Simulation summary

| crystal | symmetry | case | method | remark | result |
|---|---|---|---|---|---|
| PbHfN2 | P3m1 | - | PET-MAD-S 1.6+D3(BJ) (machine-learned potential) | - | ΔE<sub>f</sub> -0.8 eV/atom |
| orthorhombic Ga<sub>3</sub>InP<sub>2</sub>As<sub>2</sub> | Pmm2 | +0.5% biaxial strain in the (001) plane | BLYP | - | calculated E<sub>gap</sub> 0.6 eV |
| tetragonal niobium sulfide Nb<sub>2</sub>S<sub>5</sub> | I4/mmm | - | SCAN | doubtful: it includes the strain energy of another functional's geometry | ΔE<sub>f</sub> -0.6 eV/atom |
| vanadium niobium selenide VNbSe<sub>4</sub> | - | 2D slab | DFT-PBE | doubtful | ΔE<sub>f</sub> -0.8 eV/atom |